First-principles data

crystal & system & theory & remark & O 1s core ionization energy (relative to the vacuum level of the surface with no adsorbate, calibrated using one experimental peak) [eV] & O 1s chemical shift referenced to the substrate's own O 1s line [eV] \\
\hline
bare m-HfO$_2$(-111) surface & surface O atom (bonded to 2 Hf, and to Hf of the adsorbate; 0.1 Å above the adsorbate-free surface's top heavy atom) beside intact adsorbed Hf(NMe2)4, coverage 0.76 per nm² & HSE06 ΔSCF on r²SCAN+rVV10 geometries & its lab check passed, but had no case like this & 534.78 & -0.70 \\
α-cristobalite SiO$_2$ (101) with silanol number α$_{OH}$ = 4.9 nm⁻² (single silanols) & surface O atom (bonded to Si, and to Ga of the adsorbate; accepting an H bond from O; 0.3 Å below the adsorbate-free surface's top heavy atom) beside the adsorbed product of the step O-GaMe2* + O3 → O-GaMe(CH2-OOOH)* (earlier: GaMe3 binds at O-H and loses Me as CH4), coverage 0.61 per nm² & HSE06 ΔSCF on r²SCAN+rVV10 geometries & its lab check passed, but had no case like this; the product may have lower forms & 536.83 & -1.12 \\
hydroxylated α-Al$_2$O$_3$(0001) surface with 15.3 bridging OH groups per nm² & surface O atom (bonded to 2 Al, and to Si of the adsorbate; accepting an H bond from O; 0.1 Å above the adsorbate-free surface's top heavy atom) beside the adsorbed product of the step O-H* + SiH2(NEt2)2 → O-SiH2(NEt2)* + HNEt2, coverage 0.73 per nm² & PBEsol ΔSCF on r²SCAN+rVV10 geometries & its lab check passed, but had no case like this; the product may have lower forms & 535.23 & 0.89 \\
amorphous InGaZnO$_4$ with 6.9 OH groups/nm² & O atom (bonded to Mo; accepting an H bond from O) of intact adsorbed MoO2Cl2, coverage 0.86 per nm² & HSE06 ΔSCF on r²SCAN+rVV10 geometries & its lab check passed, but had no case like this; one small patch, and a learned potential made the glass; the surface is metastable, as it has a lower form; partly dissociated, with a bond stretched by over 18%; at best metastable, as a reacted form is lower; a bond of the surface opens & 535.78 & 1.25 \\